DFT results

Calculations on an O atom (bonded to 1 Ga and 2 Zn; 3.05 Å from the defect) at interstitial H (charge -1; as a hydroxyl; nearest metals Zn at 2.5 Å, Ga at 2.7 Å, In at 2.9 Å, Ga at 3.3 Å and Ga at 3.6 Å) in amorphous InGaZnO4 with a low mass density of 5.24 g cm⁻³ with DFT (r2SCAN) (remark: not checked against measurements; a learned potential made the glass; metals trap two of the electrons, and in HSE06 such forms are almost never as stable as charge +1; includes a lasting rearrangement of the glass; without the cell's charged background, about 0.2 eV higher per unit of positive charge; with the core hole its sign may differ) yield an initial-state O 1s core-level binding energy shift relative to the O average in the defect-free film of -0.21 eV and an initial-state O 1s core-level shift (CLS) from the same atom's binding energy in the pristine structure of 0.03 eV.